harmonic transition-state theory on RPBE//rev-vdW-DF2 predicts that the reaction RuCl2(CO)2* → RuCl2(CO)* + CO* on Ru(0001) precovered with 5.9 N per nm² (1.02 nm² cell) (remark: the barrier may be too high, as the path starts above the reactants' lowest state; the saddle has no imaginary mode on a rigid slab) has a base-10 logarithm of the forward reaction rate constant in s⁻¹ at 200 °C of -3.4, a base-10 logarithm of the forward reaction rate constant in s⁻¹ at 300 °C of -0.7 and a base-10 logarithm of the forward reaction rate constant in s⁻¹ at 400 °C of 1.3.